Computed values

Crystal	Space group	Method	Formation energy [eV/atom]
TaNF2	Pbca	r²SCAN+rVV10	-2.6
TaCuBa2Te5	P21/c	r²SCAN	-1.1